Calculated properties

Crystal	Case	Functional	Cl–Ga distance for the 2 nearest Ga atoms among the neighbors of Cl and of its initial site [Å]	Cl–Ga distance (3rd to 4th nearest Ga among the neighbors of Cl and of its initial site) [Å]
gallium monoarsenide	Cl(As) center, charge-neutral defect, Cl displaced from the lattice site after relaxation	r2SCAN	2.41	2.97